DFT results

## La2PdO2 (I4/mmm), (100) surface, 3.9 Å film
HISS results
calculated bandgap energy: 1.55 eV

## rhombohedral InSe₃Y (R3m, rhombohedral), sheet, 2-layer
r²SCAN results
remark: doubtful
workfunction: 3.85 eV

## tetragonal Nb₅W₃(110) surface (P4/mmm, tetragonal), 11.4 Å thick
rev-vdW-DF2 results
workfunction: 4.74 eV

## rhombohedral Ag₂Br₆Cr (R-3, rhombohedral)
HSEsol results
net spin moment: 0.22 μ_B/atom

## tetragonal BaSSe₂ (P-42₁m, tetragonal), calcium atom occupying a barium lattice site, 1 in every 8 substituted
SCAN+rVV10 results
remark: doubtful: it includes the strain energy of another functional's geometry
ΔE_sub: 0.95 eV

## tetragonal AlSc₂Zn(110) surface (P4/mmm, tetragonal), 9.3 Å thick
PBEsol results
surface energy: 1.49 J/m^2

## Ni2SeS3, sheet
r²SCAN results
conduction band minimum below the vacuum level: 5.24 eV

## LiCa2NSe (P4/mmm), neutral Xe interstitial, 40-atom cell
PBEsol results
calculated max. energy gap near E_F: 0.690 eV
calculated occupied-unoccupied gap: 0.690 eV